Calculated properties

Q: What does r2SCAN on HSE06 geometries give for V$_{\mathrm{Ga}}$-W$_{\mathrm{In}}$ in InGaZnO$_{4}$ (indium gallium zinc oxide) (P2/m, monoclinic) (Ga and Zn ordered in rows, charge -1, spin 1/2, on the In site with 6 O at a mean 2.19 Å, about C1 symmetry, nucleus: Zn with 4 O at 1.96 to 2.01 Å, 3.62 Å from the atom with the most spin) (remark: sensitive to the k-mesh)?
A: The ⁶⁷Zn quadrupolar coupling constant C$_{Q}$ is 6.65 MHz and the local spin population from Voronoi analysis is 0.002 electrons.

Q: What does PBEsol on HSE06 geometries give for Mo on Zn's site in wurtzite ZnO (P63mc) (charge +3, spin 1/2, about Cs symmetry, nucleus: Zn with 4 O at 1.90 to 2.20 Å, 3.12 Å from the atom with the most spin, mean of 2 alike)?
A: The ⁶⁷Zn quadrupolar coupling constant C$_{Q}$ is 39.5 MHz and the local spin population from Voronoi analysis is 0.009 electrons.